Calculated properties

orthorhombic Pd2Te (Pnma) | DFT (r2SCAN) | energy of the lowest-lying plasmon: 15.19 eV
CaCuRhO4 (C2/c) | r²SCAN+U | main component Vzz of the EFG tensor at Ca: 4.06 ×10²¹ V/m² | quadrupole asymmetry parameter for calcium: 0.46 | abs(CQ) for Ca: 4.00 MHz | highest ν_NQR(Ca): 0.840 MHz | main component Vzz of the EFG tensor at Cu: -10.0 ×10²¹ V/m² | quadrupole asymmetry parameter for copper: 0.39
tetragonal CrFe2Pt9 (P4/mmm) | r²SCAN + spin-orbit coupling | orbital moment μL of Cr for spins parallel to the c axis: 0.064 μ_B | orbital moment μL of Fe for spins parallel to the c axis: 0.056 μ_B | orbital moment per Cr atom (M ∥ a): 0.065 μ_B | orbital moment per Fe atom (M ∥ a): 0.067 μ_B
tetragonal LaHfTaIr2 (I-4m2) | DFT (r2SCAN) | abs(CQ) for Hf: 2269 MHz | highest ν_NQR(Hf): 486 MHz
monoclinic Bi2O3(010) with a hexagonal LaCu2(0001) overlayer | r²SCAN+rVV10 with HSE06 band edges (remark: this method failed a lab check: a barrier's change between two metals on one substrate) | n-type Schottky barrier: 0.44 eV
orthorhombic Y3Au4Sn2Si2 (Immm) | DFT (r2SCAN) | main component Vzz of the EFG tensor at Au: -10.2 ×10²¹ V/m² | quadrupole asymmetry parameter for gold: 0.05 | abs(CQ) for Au: 135 MHz | highest ν_NQR(Au): 67.3 MHz
orthorhombic Nb2PtAu (Cmmm) | DFT (r2SCAN) | main component Vzz of the EFG tensor at Pt: -13.7 ×10²¹ V/m² | quadrupole asymmetry parameter for platinum: 0.15
HfAu2Zn3 (P6/mmm) | DFT (r2SCAN) | abs(CQ) for Au: 128 MHz | highest ν_NQR(Au): 63.8 MHz